1. rhombohedral GaInZnO₄ in R3m, Mg_In center: r²SCAN with HSE06 band edges (remark: this method missed its lab check) highest stable charge 1 e, lowest stable charge -1 e